Calculated properties

[r²SCAN on HSE06 geometries] monoclinic hafnium oxide, substitutional niobium on the hafnium site complexed with nitrogen in an interstitial position, charge +1, spin 1/2, about C1 symmetry, nucleus: O with 1 N at 1.33 Å, 1 Nb at 2.03 Å and 2 Hf at 2.52 to 2.75 Å, part of the defect, 1.33 Å from the atom with the most spin (remark: this charge is never the stable one): quadrupole coupling eQVzz/h of ¹⁷O = -8.40 MHz, net spin on the atom (in its Voronoi cell) = 0.330 electrons
[rev-vdW-DF2] clean tantalum (110) surface, ordered monolayer of the carboxylic acid C3H6O2 (R-COOH → RCOO* + ½ H2, R = ethyl), packing density 3.72 molecules/nm², 2 per supercell (remark: not checked against measurements; a carboxylate has bent over, and binds through its carbon too): reaction energy per molecule (from the uncoated surface and the gas, negative if favourable) = -3.58 eV, reaction energy per area (from the uncoated surface and the gas, negative if favourable) = -13.3 eV/nm²
[r²SCAN + harmonic transition-state theory] Ti2CN in I41/amd, B migration by the interstitial mechanism, in the slowest direction, along [001] (remark: not checked against measurements; most of the impurity would be trapped at vacancies, so a measured diffusivity would be lower): log10 of the diffusivity in m²/s (100 °C) = -22.7, log10 of the diffusivity in m²/s (400 °C) = -15.5, log10 of the diffusivity in m²/s (800 °C) = -12.1, activation energy of diffusion (Arrhenius slope at 400 °C) = 1.20 eV, log10 of the diffusion prefactor D0 in m²/s (400 °C) = -6.5
[r²SCAN+rVV10] β-Si3N4(0001) with 6.0 NH2/nm² and 6.0 NH/nm², band of the symmetric B-H stretch of BH2 bonded to B and N (2 modes per cell) at the reacting site after the step N-H* + B2H6 → N-B2H5* + H2, in-plane cell area of 1.5 nm² (remark: the product may have lower forms): mean length of the stretching bonds = 1.199 Å, Cartesian force constant between the bond's two atoms (along the bond) = 20.4 eV/Å²
[HSE06-D3(BJ)//r²SCAN+rVV10] otherwise uncovered (10-10) surface of InN, reaction OH* + H* → O* + H2(g) (elimination from an adsorbed fragment; the group's H leaves with the other site's H) at two bonded surface atoms (In-OH and N-H), A = 1.61 nm² per surface cell (remark: not checked against measurements; a spin crossing wasn't calculated; its electronic state is in doubt; the path's product lies well above the lowest; the surface rearranged as it relaxed): reverse barrier (from the adsorbed products) = 0.32 eV
[RPBE] 3-atom magnesium nucleus on the clean RuO2(110) surface, before reaction with the surface (remark: the same calculation in r2SCAN+rVV10 missed its lab check; rests on an intact structure that is metastable against reacting with the surface; the slab's magnetism may be an artefact): energy of the heaped or upright form less the flat-lying form = 1.74 eV
[optB88-vdW//rev-vdW-DF2] the reaction CH3CNCH3* → CH3N* + CH3C* on Al-terminated NiAl(100) (remark: not checked against measurements): reaction energy (each species adsorbed separately) = -0.07 eV
[HISS] disilicon dinitride oxide (Si2N2O) in Cmc21, substitutional scandium on the silicon site, N↑ − N↓ equivalent to 2 μB at q = +1 and 1 μB at q = 0 (remark: such barriers missed their lab check, and real ones can be far lower): classical capture barrier from the configuration-coordinate curves (hole capture at charge 0) = 0.08 eV
[r²SCAN molecular dynamics] GaN in P63mc, recoiling N atom, wurtzite structure, bonded to 4 Ga, 192-atom cell at 0 K, kicked about 3° off the line of one of its bonds, towards that neighbour, 3° from pointing at a bonded neighbour, 71° from the c axis, on a line that passes 0.1 Å from the Ga atom 1.9 Å ahead, one trajectory after a recoil of 29.7 eV: potential energy over the perfect crystal's (at 294.33 fs) = 17.05 eV, potential energy over the perfect crystal's (at 438.19 fs) = 14.49 eV
[DFT (PBEsol)] low-cristobalite SiO2(101) (single-silanol coverage: 4.9 nm⁻²), band of the Si-O stretch of OH bonded to Si (mixed with the motion of the slab's own bonds; 3 modes per cell) at the reacting site after the step O-HfCl3* + O → O-HfOCl2* + Cl (earlier: HfCl4 binds at O-H and loses Cl as HCl), in-plane cell area of 1.6 nm² (remark: not checked against measurements; the product may have lower forms): infrared intensity (per cell, field normal to the surface) = 13 km/mol
[r²SCAN+rVV10//rev-vdW-DF2] Si2H6 on Ru/Si-terminated RuSi(110) (CsCl type) with 7.2 Cl/nm² precoverage, in-plane cell area 0.97 nm² (remark: the same calculation in rev-vdW-DF2 missed its lab check on clean surfaces; the surface itself rearranges; the layer rearranges into a higher form than its reference, and a lower one may exist; an adsorbate has partly split; it may split as it lands): change in adsorption energy from the clean surface (positive if weaker) = 1.28 eV
[r2SCAN meta-GGA] gallium arsenide (GaAs) in F-43m, Ge_Ga at the As core of the 30° Shockley partial dislocation, Burgers vector 1/6⟨112⟩, line along ⟨110⟩, glide plane (111), core structure: glide set, with its core atoms paired along the line, one defect per 16.0 Å of line (remark: this method missed its lab check in Si; includes the potential of a charged line, which depends on the cell): binding energy to the dislocation (positive if they attract, Fermi level 0.1 eV above the valence band) = 0.01 eV, binding energy to the dislocation (positive if they attract, Fermi level 0.65 eV above the valence band) = 0.46 eV
[LDA on r²SCAN+rVV10 geometries] shorted FeCAP made of (001)-oriented Pca21 Hf0.5Zr0.5O2 and (111)-oriented, nitrogen-terminated TiN electrodes, 8 cation layers thick, ordered alloy, rock-salt TiN strained to match the film, abrupt interfaces, single domain, polarization referenced to cubic fluorite, 1/2 extra H per outermost cation at the top interface, polarization pointing toward that interface (remark: not checked against measurements; an electrode reconstructed; an electrode reconstructed in the reference capacitor; includes any change in the interface's reconstruction): energy change from the stoichiometric interface (relative to H2 at 0 K, uncorrected) = -0.93 eV per H added
[r2SCAN meta-GGA] scandium (Sc) in P63/mmc, cleavage fracture on (10-11) planes, interlayer spacing 2.10 Å at the cleavage plane (remark: a lower, probably false magnetic state was set aside): traction (at a rigid opening of 0.15 Å) = 4.30 GPa, traction (at a rigid opening of 0.3 Å) = 7.32 GPa, traction (at a rigid opening of 0.45 Å) = 9.30 GPa, traction (at a rigid opening of 0.6 Å) = 10.6 GPa, traction (at a rigid opening of 0.8 Å) = 11.4 GPa, traction (at a rigid opening of 0.94 Å) = 11.6 GPa
[r²SCAN on r²SCAN+rVV10 geometries] bare Pt(111) surface, O atom (in CO; bonded to C) of the adsorbed product of the step CCTBA → CO* + C11H10Co2O5* (CCTBA dissociates at its Co-C bond), 0.94 nm⁻² coverage (remark: the program warned about the relaxation's electronic state; the product may have lower forms): Bader charge of O (ground state) = -1.07 e, Bader charge of O (with the core hole, counting its charge) = -0.70 e, adsorbate's gain of Bader electrons with the core hole (which overstates the charge transfer) = 0.93
[harmonic transition-state theory on optB88-vdW//rev-vdW-DF2] reaction SiBr* + H* → HBr* + Si* on Si/Ti-terminated C54-TiSi2(131) (axes a < b < c) (remark: the same calculation in rev-vdW-DF2 missed its lab check on barriers; a lower minimum lies just before the saddle; the saddle is mainly another motion than the bond's breaking): log10 of the forward rate constant in s⁻¹ (200 °C, per site at unit coverages) = 9.3, log10 of the forward rate constant in s⁻¹ (300 °C, per site at unit coverages) = 10.1, log10 of the forward rate constant in s⁻¹ (400 °C, per site at unit coverages) = 10.6
[PBEsol on r²SCAN+rVV10 geometries] 16-formula-unit rutile TiO2 cell containing 1 Zn in place of Ti and 1 more in interstitial positions, energetically most favorable arrangement found, stress-free monoclinic cell (Cm), referred to ideal rutile axes with a ≤ b (remark: not checked against measurements; the rutile cell can't hold a distortion that may lower it): mean Born effective charge of Ti along a = 5.77 e, mean Born effective charge of Ti along b = 5.88 e, mean Born effective charge of Ti along c = 7.14 e, mean Born effective charge of Zn along a = 2.40 e, mean Born effective charge of Zn along b = 2.33 e, mean Born effective charge of Zn along c = 2.68 e
[LAK on r²SCAN geometries] amorphous InGaZnO_x (In/Ga/Zn molar ratio 1/3/6), Ga atom (bonded to 4 O and 1 H; to 4 O without the defect; 1.92 Å from the defect) at interstitial H (charge -1; as H on metal; nearest metals Zn at 1.7 Å, Ga at 1.9 Å, Zn at 2.1 Å, Ga at 2.4 Å and Zn at 2.9 Å) (remark: such values missed their lab check; a learned potential made the glass; usually not the lowest form at this charge): quadrupole coupling C_Q of ⁷¹Ga = -14.7 MHz
[DFT (PBEsol)] interfacial Mo replacing Ni in the CSL-matched interface of bcc Ta(110) with NiAl(110), 1 solute per 0.70 nm², 2:3 surface unit cell match, twist angle 0°, Ta strain 0.1% and 0.1% (remark: the same calculation in r2SCAN missed its lab check; an idealized interface, with no sites tried inside the Ta; the conductor would break within itself first): Rice-Wang change in the work of separation per solute atom (negative if embrittling) (solute on the NiAl fracture surface) = 0.70 eV
[RPBE on r²SCAN+rVV10 geometries] a shorted capacitor of polar (Pca21) Hf0.5Zr0.5O2 (001) between RuAl(110) electrodes, 8 cation planes thick, ordered alloy, CsCl-type RuAl strained to fit the film, abrupt single-domain model, polarization counted from cubic fluorite, with 1/2 F added for each outermost cation at its top interface, polarized toward the top interface (remark: the same calculation in HSE06 missed its lab check): electron barrier (interface that the polarization points away from) = 1.49 eV, electron barrier (interface that the polarization points toward) = 1.96 eV, hole barrier (interface that the polarization points away from) = 2.66 eV, hole barrier (interface that the polarization points toward) = 2.19 eV
[PBEsol on r²SCAN geometries] an extra Ge atom in amorphous WSi2, relaxed from the largest voids, mean over sites (remark: not checked against measurements; a learned potential made the glass): solution energy (against bulk Ge) = 0.89 eV
[HSE06 on r²SCAN+rVV10 geometries] anatase-phase TiO2 in which 3 V and 1 Li replace Ti atoms in a cell of 16 formula units, most stable arrangement identified, cell fully relaxed at 0 GPa (remark: the same calculation in r2SCAN+rVV10 missed its lab check; these methods wrongly put other TiO2 phases below rutile): energy relative to the rutile phase = -84.9 meV per formula unit
[DFT-LDA] wurtzite AlN with 8.33% Ca and 8.33% Hf on the cation sublattice, (0001) film, +3% biaxial strain, Al40Ca4Hf4N48 SQS cell, homogeneous polarization switching via the h-BN-like structure (remark: not checked against measurements): switching barrier = 139.9 meV per formula unit, energy of the reversed state relative to the start, with the dopants left in place = 8.9 meV per formula unit, spontaneous polarization (half the charge switched along c) = 104.2 μC/cm²
[r2SCAN meta-GGA] Mo5Si3 in I4/mcm, W5Si3-type structure, in tension along [110], other stresses relaxed (remark: past the first instability in r2SCAN): stiffness of the softest long-wavelength acoustic wave (at 12.5% tensile strain) = -34.5 GPa, stiffness of the softest long-wavelength acoustic wave (at 15% tensile strain) = 25.8 GPa